{"formula": "the reaction MoO2I2* → MoOI2* + O* on Mo(321) precovered with 12.6 NH per nm²", "case": "1.11 nm² cell", "xc": "rev-vdW-DF2", "remark": "the barrier may be too high, as the path starts above the reactants' lowest state; the layer rearranges into a higher form than its reference, and a lower one may exist", "Mo-O bond length in the transition state (breaking bond) [angstrom]": 2.57, "imaginary frequency of the transition state (magnitude, rigid slab) [1/cm]": 56, "q_ads(TS), net Bader charge [e]": -1.55, "ZPE difference between transition state and initial state [eV]": -0.01}
{"formula": "elementary step MoOCl4* → MoCl4* + O* on the Si termination of Mo3Si(110) at 14.8 nm⁻² H precoverage", "case": "simulation cell of 1.35 nm² in the surface plane", "xc": "rev-vdW-DF2", "remark": "the saddle has no imaginary mode on a rigid slab; the layer rearranges into a higher form than its reference, and a lower one may exist; the saddle is mainly another motion than the bond's breaking", "Mo-O bond length in the transition state (breaking bond) [angstrom]": 3.20, "q_ads(TS), net Bader charge [e]": -2.63, "ZPE difference between transition state and initial state [eV]": 0.00}